{"compound": "Rb3OsS4", "space_group": "I4/mmm", "method": "LDA", "density of states N(E) averaged over approximately EF ± 0.2 eV [states/eV per atom]": 0.866, "largest on-site spin moment [μ_B]": 0.000}
{"compound": "BaAu2", "space_group": "P6/mmm", "system": "on the lattice of BaGe2", "method": "SOGGA11", "density of states N(E) averaged over approximately EF ± 0.2 eV [states/eV per atom]": 0.499, "isotropic shear modulus μ (Hill approximation) [GPa]": 6.79, "Young's modulus E in the Hill approximation [GPa]": 19.48, "stiffness matrix element C11 [GPa]": 101.4, "stiffness matrix element C12 [GPa]": 99.46, "stiffness matrix element C13 [GPa]": 22.78}
{"compound": "HfPtNi4", "space_group": "F-43m", "system": "+1.12% shear strain between [001] and [110]", "method": "MS0", "density of states N(E) averaged over approximately EF ± 0.2 eV [states/eV per atom]": 0.819}
{"compound": "LiVSe2", "space_group": "P-3m1", "system": "at 4 GPa", "method": "PBEsol", "density of states N(E) averaged over approximately EF ± 0.2 eV [states/eV per atom]": 0.994, "mean magnitude of the group velocity on the Fermi surface [10⁵ m/s]": 1.278, "spin polarization P close to the Fermi level [%]": 90.86, "stiffness matrix element C11 [GPa]": 78.28, "stiffness matrix element C12 [GPa]": 83.21, "stiffness matrix element C13 [GPa]": 48.18}
{"compound": "Ce2SeH4", "space_group": "R-3m", "method": "PBEsol+SOC", "density of states N(E) averaged over approximately EF ± 0.2 eV [states/eV per atom]": 1.933, "largest on-site spin moment [μ_B]": 0.830, "maximum absolute m_orb over all atomic sites [μ_B]": 0.677}
{"compound": "MgLaNi2Sn2", "space_group": "P-3m1", "method": "MVS", "density of states N(E) averaged over approximately EF ± 0.2 eV [states/eV per atom]": 0.591}
{"compound": "CoIr3Ge2", "space_group": "P-6m2", "system": "at 8 GPa", "method": "r2SCAN", "density of states N(E) averaged over approximately EF ± 0.2 eV [states/eV per atom]": 0.561}
{"compound": "VNi2S6", "space_group": "C2/m", "method": "r2SCAN+rVV10", "density of states N(E) averaged over approximately EF ± 0.2 eV [states/eV per atom]": 0.409, "spin polarization P close to the Fermi level [%]": 75.08, "largest on-site spin moment [μ_B]": 1.139}
{"compound": "Ge2SnC2", "space_group": "C2/m", "method": "r2SCAN", "remark": "doubtful: the k-mesh, or the interpolation on it, may be too coarse", "density of states N(E) averaged over approximately EF ± 0.2 eV [states/eV per atom]": 0.226}
{"compound": "CdO", "space_group": "P63/mmc", "method": "PBEsol", "density of states N(E) averaged over approximately EF ± 0.2 eV [states/eV per atom]": 0.191, "mean magnitude of the group velocity on the Fermi surface [10⁵ m/s]": 2.026}
{"compound": "HfFe4Zr", "space_group": "F-43m", "method": "LAK", "density of states N(E) averaged over approximately EF ± 0.2 eV [states/eV per atom]": 0.509, "spin polarization P close to the Fermi level [%]": 16.19, "largest on-site spin moment [μ_B]": 2.613}
{"compound": "LuPt2Al", "space_group": "Fm-3m", "system": "on the lattice of ScPt2Al", "method": "HSE12s", "density of states N(E) averaged over approximately EF ± 0.2 eV [states/eV per atom]": 0.328, "mean magnitude of the group velocity on the Fermi surface [10⁵ m/s]": 9.754}
{"compound": "BaIrRh2In4", "space_group": "R-3m", "system": "+4.5% biaxial strain in the (11-20) plane", "method": "HSE06", "density of states N(E) averaged over approximately EF ± 0.2 eV [states/eV per atom]": 0.435, "elastic strain energy [meV per atom]": 32.45, "mean in-plane stress (negative in compression) [GPa]": 4.633}
{"compound": "MnVO4", "space_group": "Cmmm", "method": "rSCAN", "remark": "doubtful", "density of states N(E) averaged over approximately EF ± 0.2 eV [states/eV per atom]": 0.278, "spin polarization P close to the Fermi level [%]": 99.98, "largest on-site spin moment [μ_B]": 3.055}
{"compound": "MoPd4", "space_group": "I4/m", "system": "+3% biaxial strain in the (001) plane", "method": "WC", "density of states N(E) averaged over approximately EF ± 0.2 eV [states/eV per atom]": 0.806}
{"compound": "MoZnO2", "space_group": "R-3m", "method": "mBEEF", "density of states N(E) averaged over approximately EF ± 0.2 eV [states/eV per atom]": 0.431, "mean magnitude of the group velocity on the Fermi surface [10⁵ m/s]": 5.727}
{"compound": "LiAg4Zn4", "space_group": "I4/mmm", "method": "HSE06", "density of states N(E) averaged over approximately EF ± 0.2 eV [states/eV per atom]": 0.226}
{"compound": "CaRhCoP2", "space_group": "I-4m2", "system": "-0.75% biaxial strain in the (100) plane", "method": "N12", "density of states N(E) averaged over approximately EF ± 0.2 eV [states/eV per atom]": 0.635, "spin polarization P close to the Fermi level [%]": 8.61, "largest on-site spin moment [μ_B]": 0.434}
{"compound": "Mg4GaSn5", "space_group": "P4/mmm", "system": "+1% uniaxial strain along [110]", "method": "PBEsol", "density of states N(E) averaged over approximately EF ± 0.2 eV [states/eV per atom]": 0.424, "elastic strain energy [meV per atom]": 0.166, "applied uniaxial stress (σ > 0 for tension) [GPa]": 0.317}
{"compound": "NbPt2S4Se2", "space_group": "C2/m", "method": "GFN1-xTB (tight binding)", "density of states N(E) averaged over approximately EF ± 0.2 eV [states/eV per atom]": 0.743}
{"compound": "FeCo4Sn5", "space_group": "P4/mmm", "system": "on the lattice of FeCo4Ga5", "method": "PBEsol", "density of states N(E) averaged over approximately EF ± 0.2 eV [states/eV per atom]": 0.770}
{"compound": "Sc2MnCuSi4", "space_group": "Amm2", "method": "PBEsol", "density of states N(E) averaged over approximately EF ± 0.2 eV [states/eV per atom]": 0.509, "spin polarization P close to the Fermi level [%]": 1.33, "largest on-site spin moment [μ_B]": 1.496}
{"compound": "NbMoRuCu", "space_group": "F-43m", "method": "r2SCAN", "density of states N(E) averaged over approximately EF ± 0.2 eV [states/eV per atom]": 1.242, "mean magnitude of the group velocity on the Fermi surface [10⁵ m/s]": 2.807}
{"compound": "L12 TaCo3", "system": "+3% uniaxial strain along [111]", "method": "vdW-DF2", "density of states N(E) averaged over approximately EF ± 0.2 eV [states/eV per atom]": 0.959, "mean magnitude of the group velocity on the Fermi surface [10⁵ m/s]": 2.564}
{"compound": "TiRhCu", "space_group": "Cmcm", "method": "PBEsol", "density of states N(E) averaged over approximately EF ± 0.2 eV [states/eV per atom]": 0.444}
{"compound": "LaN2", "space_group": "Fm-3m", "method": "rSCAN", "density of states N(E) averaged over approximately EF ± 0.2 eV [states/eV per atom]": 1.383, "mean magnitude of the group velocity on the Fermi surface [10⁵ m/s]": 3.033}
{"compound": "SrCaZrVO6", "space_group": "F-43m", "method": "PBEsol", "density of states N(E) averaged over approximately EF ± 0.2 eV [states/eV per atom]": 0.316, "spin polarization P close to the Fermi level [%]": 83.05, "largest on-site spin moment [μ_B]": 0.692}
{"compound": "RhGa2", "space_group": "Fm-3m", "method": "LDA", "density of states N(E) averaged over approximately EF ± 0.2 eV [states/eV per atom]": 0.472, "mean magnitude of the group velocity on the Fermi surface [10⁵ m/s]": 8.416, "isotropic shear modulus μ (Hill approximation) [GPa]": 22.84, "Young's modulus E in the Hill approximation [GPa]": 64.94, "stiffness matrix element C11 [GPa]": 160.5, "stiffness matrix element C12 [GPa]": 126.5}
{"compound": "HfNb9", "space_group": "P4/mmm", "method": "LDA", "density of states N(E) averaged over approximately EF ± 0.2 eV [states/eV per atom]": 1.589}
{"compound": "Tl2AsBi", "space_group": "I-42d", "method": "HSE06", "density of states N(E) averaged over approximately EF ± 0.2 eV [states/eV per atom]": 0.067}
{"compound": "Sc3Ti2N4", "space_group": "R-3m", "method": "N12", "density of states N(E) averaged over approximately EF ± 0.2 eV [states/eV per atom]": 0.408}
{"compound": "HfZrAg8", "space_group": "C2/m", "system": "+2.4% uniaxial strain along [100]", "method": "r2SCAN", "density of states N(E) averaged over approximately EF ± 0.2 eV [states/eV per atom]": 0.410, "applied uniaxial stress (σ > 0 for tension) [GPa]": 2.149}